Q: What does r2SCAN give for La<sub>3</sub>Cu<sub>4</sub>Al<sub>2</sub> in #12?
A: The computed band gap is 0.00 eV.

Q: What does HSE06 give for Rb<sub>2</sub>SrTa<sub>2</sub>O<sub>7</sub> in #139?
A: The computed band gap is 3.61 eV.

Q: What does r²SCAN+rVV10 give for AsSe<sub>6</sub>IF<sub>6</sub> in #13?
A: The computed band gap is 1.72 eV.

In the lab, GeO2 (rutile, P42/mnm) shows a band gap of 4.68 eV.
Q: What does HSE06 give for GeO<sub>2</sub> in #20?
A: The computed band gap is 5.51 eV.